HSE06 run on Ba3GeAlSn2 (space group Imm2), -3% uniaxial strain along [100] finished: mean density of states in a window of roughly ±0.2 eV centred on EF = 0.467 states/eV per atom, E_strained − E_unstrained = 6.226 meV/atom, σ (uniaxial, tension positive) = -1.927 GPa
PBEsol run on Ag4In3 (space group I4/mmm) finished: E_f = -0.03 eV atom⁻¹